Simulation summary

At the rev-vdW-DF2 level, Cl* on O-precovered, Ni/Si-terminated NiSi(111) (10.4 O/nm²) (supercell area of 1.16 nm²) (remark: the surface itself rearranges; the layer rearranges into a lower form than its reference; an adsorbed state may be short-lived; the layer has a lower arrangement that the search missed; the search may have missed a lower arrangement of the layer; may include a further rebuilding of the surface) shows a sum of net atomic Bader charges over the adsorbate of -0.71 e, a ΔΦ_ads of 0.31 eV and a highest adsorbate normal-mode frequency (harmonic approximation) of 339 cm⁻¹. According to rev-vdW-DF2, Ru(C2H5)Cp(CO) adsorbed on Ru(10-11) (remark: a bond is so stretched that an adsorbate may be little more than its pieces) has a sum of net atomic Bader charges over the adsorbate of -0.79 e, a Δφ on adsorption at 1.59 nm² per adsorbate of -0.61 eV and a highest adsorbate normal-mode frequency (harmonic approximation) of 3107 cm⁻¹. According to rev-vdW-DF2, NiCp adsorbed on Ni-terminated δ-Ni2Si(100) (axes b < a < c) has a sum of net atomic Bader charges over the adsorbate of -0.31 e, a Δφ on adsorption at 1.05 nm² per adsorbate of -0.53 eV and a highest adsorbate normal-mode frequency (harmonic approximation) of 3106 cm⁻¹. According to r2SCAN+rVV10, CoCp2 adsorbed on amorphous SiO2 with 4.1 Si-CH3 per nm² (coverage 0.69 per nm², intact) (remark: one small patch, and a learned potential made the glass) has an adsorbate charge state from Bader charge analysis (net charge, electron gain negative) of 0.01 e, an adsorbate-induced shift of the vacuum level of 0.08 eV and an absolute Hirshfeld spin moment of the adsorbate of 0.99 Bohr magnetons. According to r2SCAN+rVV10, Cr(CO)6 on amorphous HfO2 with 6.7 OH/nm² (adsorbed as the whole molecule, 0.84 per square nanometre) (remark: one small patch, and a learned potential made the glass) has an adsorbate charge state from Bader charge analysis (net charge, electron gain negative) of -0.03 e and an adsorbate-induced shift of the vacuum level of -0.03 eV. At the r2SCAN+rVV10 level, MoO2Cl2 on the unpassivated, Ti-terminated (111) surface of TiN (adsorbed as the whole molecule, 1.08 per square nanometre) (remark: partly dissociated, with a bond stretched by over 18%; the slab's magnetism is unchecked; the slab's magnetism is probably much exaggerated; at best metastable, as a reacted form is lower in r2SCAN+rVV10) shows an adsorbate charge state from Bader charge analysis (net charge, electron gain negative) of -3.12 e, a change in work function on adsorption (ΔΦ) of 0.23 eV and an absolute Hirshfeld spin moment of the adsorbate of 0.80 Bohr magnetons. At the rev-vdW-DF2 level, CH3NC(CH3)NC adsorbed on the Ir (111) facet shows a sum of net atomic Bader charges over the adsorbate of -0.39 e, a Δφ on adsorption at 1.03 nm² per adsorbate of -1.11 eV and a highest adsorbate normal-mode frequency (harmonic approximation) of 3068 cm⁻¹. According to r2SCAN+rVV10, PH3 on clean monoclinic ZrO2(-111) (adsorbed as the whole molecule, 0.75 per square nanometre) has an adsorbate charge state from Bader charge analysis (net charge, electron gain negative) of 0.07 e and an adsorbate-induced shift of the vacuum level of -0.45 eV.